## GeIrSi in P63/mmc
GGA-PBEsol results
density: 11.01 g cm⁻³
average nearest-neighbour interatomic distance: 2.575 Å
lattice constant a: 4.306 Å
unit-cell edge length c: 5.507 Å
average Si-site bond length (3 nearest neighbors): 2.486 Å

## AuAg in P4/mmm
GGA-PBEsol results
bulk modulus K: 147 GPa

## HfN4V3 in Cmmm, lattice parameters set to HfTi3N4 values
LDA results
magnetic moment: 0.1 μB/atom

## AlO3Sc in Cm, ε = -2.4% along [100], all other strain components zero
GGA-PBEsol results
remark: doubtful
conduction-band effective mass: 1.60 m_0

## rock-salt HfN in Fm-3m
LDA results
average DOS within approximately ±0.2 eV of the Fermi level: 0.294 states/eV per atom
⟨vF⟩: 11.18 10⁵ m/s

## TiW in Cmmm, +3% biaxial strain in the (010) plane
EAM (force field) results
cell volume per atom: 17 Å3/atom

## HfSi8Ti2Zr in C222
GGA-PBE results
average DOS within approximately ±0.4 eV of the Fermi level: 0.351 states/eV per atom

## geikielite (MgTiO3) in R-3
rigid-ion Morse (force field) results
energy relative to the I4/mcm phase: -95.40 meV per atom